Simulation summary

## HfPd6Cu5 (space group Cmmm)
r²SCAN results
N(E_F) with SOC: 0.32 per eV per atom

## HfPd5In4 (space group P4/mmm)
r²SCAN results
N(E_F) with SOC: 0.36 per eV per atom

## Y2Cu3Au (space group Fmmm)
r²SCAN results
N(E_F) with SOC: 0.50 per eV per atom

## Ti₁₀Ni₉Sb₁₀ (space group No. 1)
r²SCAN results
N(E_F) with SOC: 0.66 per eV per atom

## TaIr₅Al₄ (space group No. 123)
r²SCAN results
N(E_F) with SOC: 0.18 per eV per atom
cohesive energy with SOC: 6.35 eV atom⁻¹

## Mg₂Zr₃Au₃ (space group No. 193)
r²SCAN results
N(E_F) with SOC: 0.53 per eV per atom

## Bi₄As₃ (space group No. 166)
r²SCAN+rVV10 results
N(E_F) with SOC: 0.54 per eV per atom

## Zr₄GeSb (space group No. 124)
r²SCAN results
N(E_F) with SOC: 0.39 per eV per atom